{"formula": "InGaZnO4 (amorphous, low density, 5.24 g/cm³)", "case": "O atom (bonded to 3 In; 3.89 Å from the defect) at interstitial H (charge -1; as a hydroxyl; nearest metals In at 2.6 Å, In at 2.6 Å, Ga at 2.7 Å, Ga at 2.8 Å and In at 2.8 Å)", "xc": "LAK on r²SCAN geometries", "remark": "such values missed their lab check; a learned potential made the glass; metals trap two of the electrons, and in HSE06 such forms are almost never as stable as charge +1", "¹⁷O NMR quadrupolar coupling parameter C_Q [MHz]": 4.49}
{"formula": "a-InGaZnO (In:Ga:Zn = 2:1:1)", "case": "O atom (bonded to 3 In and 1 Zn; 2.73 Å from the defect) at an O vacancy holding one H (charge +1; as H on metal; the missing O was bonded to 4 In; nearest metals In at 2.0 Å, In at 2.3 Å, In at 2.5 Å, In at 2.7 Å and In at 3.6 Å)", "xc": "r²SCAN", "remark": "such values missed their lab check; a learned potential made the glass", "¹⁷O NMR quadrupolar coupling parameter C_Q [MHz]": 2.86, "asymmetry ηQ of the quadrupole coupling tensor": 0.74}
{"formula": "amorphous indium zinc oxide with an atomic In:Zn ratio of 1:1", "case": "O atom (bonded to 1 In and 3 Zn; 3.03 Å from the defect) at an O vacancy (charge 0; the missing O was bonded to 1 In and 3 Zn; nearest metals In at 1.5 Å, Zn at 1.7 Å, Zn at 2.4 Å, Zn at 2.4 Å and In at 3.4 Å)", "xc": "r²SCAN", "remark": "such values missed their lab check; a learned potential made the glass", "¹⁷O NMR quadrupolar coupling parameter C_Q [MHz]": -2.42, "asymmetry ηQ of the quadrupole coupling tensor": 0.75}
{"formula": "a-InGaZnO (In:Ga:Zn = 4:2:3)", "case": "O atom (bonded to 2 In and 1 Zn at 1.88 to 2.14 Å), quenched sample no. 5, free of defects", "xc": "LAK on r²SCAN geometries", "remark": "such values missed their lab check; a learned potential made the glass", "¹⁷O NMR quadrupolar coupling parameter C_Q [MHz]": 4.48}
{"formula": "a-InGaZnO (In:Ga:Zn = 3:1:2)", "case": "O atom (bonded to 4 In; 3.11 Å from the defect) at interstitial H (charge +1; as a hydroxyl; nearest metals Zn at 2.2 Å, Ga at 2.5 Å, In at 2.6 Å, In at 2.9 Å and In at 2.9 Å)", "xc": "LAK on r²SCAN geometries", "remark": "such values missed their lab check; a learned potential made the glass", "¹⁷O NMR quadrupolar coupling parameter C_Q [MHz]": 1.56}
{"formula": "amorphous indium gallium oxide with an atomic In:Ga ratio of 1:1", "case": "O atom (bonded to 2 In and 1 Ga; 2.71 Å from the defect) at an O vacancy holding one H (charge +1; as H on metal; the missing O was bonded to 1 In and 2 Ga; nearest metals Ga at 1.8 Å, Ga at 2.2 Å, In at 2.5 Å, Ga at 2.8 Å and In at 3.6 Å)", "xc": "r²SCAN", "remark": "such values missed their lab check; a learned potential made the glass", "¹⁷O NMR quadrupolar coupling parameter C_Q [MHz]": 5.28, "asymmetry ηQ of the quadrupole coupling tensor": 0.53}
{"formula": "a-InGaZnO (In:Ga:Zn = 10:1:1)", "case": "O atom (bonded to 3 In and 1 Ga; 3.55 Å from the defect) at interstitial H (charge -1; as H on metal; nearest metals In at 1.8 Å, In at 1.9 Å, Ga at 3.1 Å, Ga at 3.3 Å and In at 3.3 Å)", "xc": "HSE06 on r²SCAN geometries", "remark": "such values missed their lab check; a learned potential made the glass; usually not the lowest form at this charge; includes a lasting rearrangement of the glass", "¹⁷O NMR quadrupolar coupling parameter C_Q [MHz]": -2.07}